DFT results

LDA predicts that a sheet of NbS2 in P63mc (4 layers) has a mean density of states in a window of roughly ±0.2 eV centred on E<sub>F</sub> of 0.567 states/eV per atom.
PBEsol predicts that Al2 In1 (10-10) in P-3m1, trigonal (13.3 Å film) has a mean density of states in a window of roughly ±0.2 eV centred on E<sub>F</sub> of 0.434 states/eV per atom.
PBEsol predicts that Ru2 Y5 (0 0 1) in C2/c, monoclinic (7.1 Å film) has a mean density of states in a window of roughly ±0.2 eV centred on E<sub>F</sub> of 0.846 states/eV per atom.
LDA predicts that Ga1 Li1 Mg2 (1 1 0) in Fm-3m, cubic (6.9 Å film) (remark: doubtful) has a mean density of states in a window of roughly ±0.2 eV centred on E<sub>F</sub> of 0.329 states/eV per atom.
PBEsol predicts that the (100) surface of TiCd in P4/nmm (5.7 Å film) has a mean density of states in a window of roughly ±0.2 eV centred on E<sub>F</sub> of 1.225 states/eV per atom.
r²SCAN predicts that a slab cut parallel to the (11-20) plane of Ag1 Al3 (about 10 Å thick) has a mean density of states in a window of roughly ±0.2 eV centred on E<sub>F</sub> of 0.408 states/eV per atom.
revPBE gives a (111) film of Mg3Lu (about 10 Å thick, with Sc for the outermost Lu) a mean density of states in a window of roughly ±0.2 eV centred on E<sub>F</sub> of 0.897 states/eV per atom.
r²SCAN predicts that the (0001) surface of hcp Pd in P63/mmc (11.4 Å film) has a mean density of states in a window of roughly ±0.2 eV centred on E<sub>F</sub> of 2.092 states/eV per atom.
PW91 gives Ge1 Si1 Ti1 in Fdd2, orthorhombic a mean density of states in a window of roughly ±0.2 eV centred on E<sub>F</sub> of 0.374 states/eV per atom.
WC predicts that a sheet of 1T-TiSe2 in P-3m1 (2 layers) has a mean density of states in a window of roughly ±0.2 eV centred on E<sub>F</sub> of 0.289 states/eV per atom.
PBEsol predicts that Ge1 Ni1 Pt1 Si1 (1 0 0) in Pmn2<sub>1</sub>, orthorhombic (3.6 Å film) has a mean density of states in a window of roughly ±0.2 eV centred on E<sub>F</sub> of 0.603 states/eV per atom.
r²SCAN gives Ag1 Mg1 Y1 (10-10) in P-62m, hexagonal (13.1 Å film) a mean density of states in a window of roughly ±0.2 eV centred on E<sub>F</sub> of 0.875 states/eV per atom.
PBEsol gives a (111) film of Mo (about 13 Å thick, with In for the outermost Mo) a mean density of states in a window of roughly ±0.2 eV centred on E<sub>F</sub> of 0.899 states/eV per atom.
PBEsol predicts that a slab cut parallel to the (010) plane of ordered Ta<sub>0.5</sub>Nb<sub>0.5</sub> (about 14 Å thick ({110} on the underlying cubic axes)) has a mean density of states in a window of roughly ±0.2 eV centred on E<sub>F</sub> of 1.298 states/eV per atom.
r²SCAN predicts that a (010) film of PtNiSi2 (about 12 Å thick (on the ordered crystal's own axes), with Ir for the outermost Pt) has a mean density of states in a window of roughly ±0.2 eV centred on E<sub>F</sub> of 0.330 states/eV per atom.
LDA predicts that the (100) surface of NiCuAl2 in Imm2 (8.2 Å film) (remark: doubtful) has a mean density of states in a window of roughly ±0.2 eV centred on E<sub>F</sub> of 0.398 states/eV per atom.
LDA predicts that the (010) surface of TiIrSi2 in P21/m (8.0 Å film) has a mean density of states in a window of roughly ±0.2 eV centred on E<sub>F</sub> of 0.625 states/eV per atom.
LDA (VWN) gives B1 ZrN (1 1 0) (11.3 Å film) a mean density of states in a window of roughly ±0.2 eV centred on E<sub>F</sub> of 0.405 states/eV per atom.
PBEsol predicts that N2 Ta1 Ti2 W1 (1 1 0) in P4mm, tetragonal (6.5 Å film) has a mean density of states in a window of roughly ±0.2 eV centred on E<sub>F</sub> of 0.813 states/eV per atom.
LDA predicts that As1 Bi1 Ni2 (11-20) in P-6m2, hexagonal (7.6 Å film) has a mean density of states in a window of roughly ±0.2 eV centred on E<sub>F</sub> of 0.631 states/eV per atom.
vdW-DF-cx predicts that B2 Fe2 Y1 in I4/mmm, tetragonal has a mean density of states in a window of roughly ±0.2 eV centred on E<sub>F</sub> of 0.774 states/eV per atom, an electron spin polarization in an energy window around E<sub>F</sub> of -43.08 % and a highest spin magnetic moment among all atomic sites of 0.601 Bohr magnetons.
LDA predicts that the (11-20) surface of Si2CGe in R3m (6.7 Å film) has a mean density of states in a window of roughly ±0.2 eV centred on E<sub>F</sub> of 0.315 states/eV per atom.
LDA gives hexagonal close-packed Ir (11-20) (4.1 Å film) a mean density of states in a window of roughly ±0.2 eV centred on E<sub>F</sub> of 1.795 states/eV per atom.
PBE predicts that a slab cut parallel to the (111) plane of Al1 Cu3 (about 8 Å thick, with Fe for the outermost Al) (remark: doubtful) has a mean density of states in a window of roughly ±0.2 eV centred on E<sub>F</sub> of 0.804 states/eV per atom.